{"compound": "clean (100) surface of germanium with p(2×2) ordering of buckled dimers", "system": "C atom (bonded to O and 2 Co) of intact adsorbed dicobalt hexacarbonyl tert-butylacetylene, areal coverage of 0.78 per square nanometer", "method": "r2SCAN ΔSCF on r2SCAN+rVV10 geometries", "remark": "not checked against measurements; partly dissociated, with a bond stretched by over 18%", "initial-state part of the C 1s shift (relative to C bonded to O and Co in gaseous CCTBA, a mean over 6 such atoms) [eV]": 0.09}
{"compound": "4H-SiC", "space_group": "P63mc", "system": "C on Si's site next to Cl on C's site, 4H polytype, charge +3, on the Si site with 4 C at 1.88 to 1.89 Å and the C site with 4 Si at 1.88 to 1.90 Å, atom: C with 3 C at 1.52 to 1.53 Å, part of the defect", "method": "r2SCAN ΔSCF", "remark": "such values missed their lab check", "C 1s BE shift due to initial-state effects, relative to the pristine bulk value averaged over C sites [eV]": 5.07}
{"compound": "α-cristobalite SiO2(101) surface with 4.9 single silanol groups per nm²", "system": "C atom (in C9H17HfN2O3; bonded to H and 2 C; C-C 1.34 to 1.49 Å) of the adsorbed product of the step O-Hf(C5H5)(NMe2)2* + O3 → O-Hf(NMe2)2(C5H5O3)* (earlier: HfCp(NMe2)3 binds at O-H and loses NMe2 as HNMe2), areal coverage of 0.61 per square nanometer", "method": "r2SCAN ΔSCF on r2SCAN+rVV10 geometries", "remark": "not checked against measurements; the product may have lower forms", "initial-state part of the C 1s shift (relative to C bonded to H, 2 C and Hf in gaseous HfCp(NMe2)3) [eV]": -0.08}
{"compound": "O(2×1)/Mo(110) with threefold-hollow adsorption at θ_O = 0.5", "system": "C atom (bonded to 2 H, O and C; C-O 1.44 Å, C-C 1.51 Å; one of 2 alike) of intact adsorbed Si(OEt)4, areal coverage of 0.89 per square nanometer", "method": "r2SCAN ΔSCF on r2SCAN+rVV10 geometries", "remark": "not checked against measurements; at best metastable, as a reacted form is lower", "initial-state part of the C 1s shift (relative to C bonded to 2 H, O and C in gaseous Si(OEt)4, after adding the adsorbate-free surface's work function) [eV]": 1.27}
{"compound": "β-Si3N4(0001) (6.0 NH2/nm², 6.0 NH/nm²)", "system": "C atom (in C4H12NSi; bonded to 3 H and N; one of 2 alike) of the adsorbed product of the step N-H* + SiMe2(NMe2)2 → N-SiMe2(NMe2)* + HNMe2, areal coverage of 0.67 per square nanometer", "method": "r2SCAN ΔSCF on r2SCAN+rVV10 geometries", "remark": "not checked against measurements; the product may have lower forms", "initial-state term of the carbon 1s core-level shift (CLS), taking carbon bonded to 3 H and N in an isolated (CH₃)₂Si[N(CH₃)₂]₂ molecule as zero [eV]": -0.14}